PBE0-D3(BJ)//ωB97X-D3(BJ) predicts that the gas-phase dissociation AlH(OMe) → AlH + OCH3 (remark: not checked against measurements) has a bond dissociation energy at 0 K of 3.38 eV.
DD-r2SCAN predicts that a Sr dopant on a Hf site in monoclinic hafnia [P2$_1$/c] (N↑ − N↓ equivalent to 0 μB at q = 0 and 1 μB at q = -1, higher-lying local minimum at q = 0) (remark: one charge is never the lowest (negative U); the host also self-traps holes; from an extrapolated curve; such barriers missed their lab check, and real ones can be far lower) has a Marcus capture barrier (hole capture at charge -1) of 0.28 eV.